DFT results

Q: What does rev-vdW-DF2 give for cyclo[C(CH2)CCHCHCH] adsorbed on Si-terminated ZrSi2(021) (axes c < a < b) (remark: this method missed its lab check)?
A: The formation energy (reference species: CH₄(g), H₂(g)) is 5.56 eV.

Task: estimate the transition-state theory on optB88-vdW//r²SCAN+rVV10 result for the reaction Si2H6 → SiH3* + SiH3* on buckled-dimer p(2×2) phase of the clean Si₀.₅Ge₀.₅ (100) face (supercell area 1.22 nm², p_gas = 10 Pa) (remark: r2SCAN+rVV10 missed its lab check on sticking probabilities; a lower path may exist; one random arrangement of the alloy; with estimated vibrations).
Answer: log10 of the first-order rate constant for reaction of the adsorbed species, in s⁻¹, at 250 °C 3.7

Q: What does r²SCAN+rVV10 give for single Ni atom on free-standing monolayer 1H-WSe₂ with a single W vacancy (as adsorbed, bottom-side approach)?
A: The Bader charge on the Ni atom is 0.39 e, the atomic moment of nickel by Hirshfeld analysis is 0.00 μ_B, the total spin magnetic moment is 0 μ_B, the closest Ni–Se distance is 2.32 Å and the closest Ni–W distance is 2.86 Å.

Q: What does r²SCAN (VASP) give for Bi on Si's site at the intrinsic stacking fault on (111) in silicon carbide (F4̄3m, #216) (net charge +1 e) (remark: not checked against measurements; uncertain by about 0.01 eV from the potential step across the fault)?
A: The dopant segregation energy at the site closest to the fault plane, taken from the side of the polar fault with the lower dopant energy, negative values meaning segregation is favored is 0.113 eV and the dopant segregation energy at the most favorable site near the fault, taken from the side of the polar fault with the lower dopant energy, negative values meaning segregation is favored is 0.060 eV.

Task: estimate the HISS result for substitutional N at the O site in amorphous InGaZnO₄ (at an O site originally bonded to Ga at 1.92 Å, Zn at 2.00 Å, Ga at 2.11 Å, In at 2.25 Å) (remark: a learned potential made the glass; not checked against measurements, and a related check on crystals missed; a single hole may be bound too weakly; one site in one model).
Answer: (1+/0) thermodynamic transition level below the conduction band edge 1.37 eV, (0/1−) thermodynamic transition level below the conduction band edge 1.48 eV, (1+/0) thermodynamic transition level above the valence band edge 1.94 eV and (0/1−) thermodynamic transition level above the valence band edge 1.84 eV

Q: What does HSE06 hybrid DFT give for Zn on Sn's site in free-standing monolayer 1T-SnS2 (remark: the same atoms are lower as another defect; one charge is never the lowest in HSE06 (negative U); an unsure charge correction; such values missed their lab check)?
A: The (2+/1+) thermodynamic transition level above the valence band edge is 0.82 eV, the (2+/1+) thermodynamic transition level below the conduction band edge is 1.71 eV and the ε(+2/+1) vs. vacuum is -6.62 eV.

Task: estimate the transition-state theory on HSE06-D3(BJ)//r²SCAN+rVV10 result for the reaction SiH3CH3(g) → SiH2CH3* + H* (dissociative adsorption) at the two atoms of one dimer (bare Si and bare Si) on clean Si(001)-2×1 with a single P atom immediately beneath the site (surface cell area 2.36 nm²) (remark: r2SCAN+rVV10 missed its lab check on barriers; its electronic state is in doubt).
Answer: log₁₀ of the first-order rate constant for reaction from the adsorbed state, in s⁻¹, at 800 °C 10.9 and log₁₀ of the first-order rate constant for reaction from the adsorbed state, in s⁻¹, at 1000 °C 11.1

Task: estimate the DLPNO-CCSD(T)/CBS//B3LYP-D4 plus ωB97M-V/SMD solvation with no outer waters and a literature proton hydration energy result for the reaction [Sn(OH)₃(H₂O)₃]⁺(aq) ⇌ [Sn(OH)₄(H₂O)₂](aq) + H⁺(aq) (remark: the same calculation in ωB97M-V/SMD missed its lab check; the method's mean absolute error on like measurements is 4.4 log units).
Answer: −log Ka at 25 °C 0.5